DFT results

compound; space group; case; functional; remark; result
ZnMnGa₄S₈ (zinc manganese gallium sulfide); C2; -; r2SCAN and HSE06; -; elastic constant C46 0.0 GPa
Ba2ZnSbN; P21/m; -; r2SCAN + spin-orbit coupling; The undoped crystal's own electrons and holes change the coefficient by 10 μV/K or more up to 10¹⁸ per cm³ at 600 K and up to 10¹⁹ at 900 K, and the second set's often at heavier doping and lower temperature too. Those values hang on the gap, and on giving electrons and holes the same relaxation time. r2SCAN usually makes a gap too narrow. HSE06 gives these bands a gap of 0.96 eV; "relaxation-time-normalized electrical conductivity of the undoped crystal along its most conductive axis at 300 K 6.7e-05 ×10¹⁸ per Ω m s; relaxation-time-normalized electrical conductivity of the undoped crystal along its most conductive axis at 600 K 0.073 ×10¹⁸ per Ω m s; relaxation-time-normalized electrical conductivity of the undoped crystal along its most conductive axis at 900 K 0.92 ×10¹⁸ per Ω m s; relaxation-time-normalized conductivity at 300 K (undoped, second-highest principal value) 1.7e-05 ×10¹⁸ per Ω m s; relaxation-time-normalized conductivity at 600 K (undoped, second-highest principal value) 0.017 ×10¹⁸ per Ω m s; relaxation-time-normalized conductivity at 900 K (undoped, second-highest principal value) 0.20 ×10¹⁸ per Ω m s"
AgP15; P-1; -; r2SCAN+rVV10; -; "average frequency weighted by the Ag partial VDOS 74 cm⁻¹; average frequency weighted by the P partial VDOS 296 cm⁻¹"
BiS2; C2/m; electrons; HSE06 + spin-orbit coupling; -; "highest power factor normalised by the relaxation time at 300 K 7.8 ×10¹⁰ W/(m K² s); highest power factor normalised by the relaxation time at 600 K 21 ×10¹⁰ W/(m K² s); highest power factor normalised by the relaxation time at 900 K 31 ×10¹⁰ W/(m K² s)"
NaYS₂ (sodium yttrium sulfide); R3̄m; T/K = 300; DFT-r2SCAN; -; "median mean free path (MFP) of heat-conducting phonons 18 nm; median speed of heat-carrying phonons 2.7 km/s; median heat-carrier lifetime 6.4 ps"
Ba₂CaIn₂P₄ (barium calcium indium phosphide); C2/m; -; r2SCAN+rVV10; -; "average on-site force constant of Ba 56 N/m; average on-site force constant of Ca 77 N/m; average on-site force constant of In 130 N/m; average on-site force constant of P 102 N/m"
CaZn7O8; P3m1; holes; HSE06 + spin-orbit coupling; -; "thermoelectric power (TEP) at 300 K with doping of 1e+18 per cubic centimetre 686 μV K⁻¹; thermoelectric power (TEP) at 300 K with doping of 1e+19 per cubic centimetre 488 μV K⁻¹; thermoelectric power (TEP) at 300 K with doping of 1e+20 per cubic centimetre 294 μV K⁻¹; thermoelectric power (TEP) at 300 K with doping of 1e+21 per cubic centimetre 124 μV K⁻¹"
wurtzite BeO; -; n-type carriers; HSE06 + spin-orbit coupling; -; "highest power factor normalised by the relaxation time at 300 K 3.2 ×10¹⁰ W/(m K² s); highest power factor normalised by the relaxation time at 600 K 8.7 ×10¹⁰ W/(m K² s); highest power factor normalised by the relaxation time at 900 K 16 ×10¹⁰ W/(m K² s)"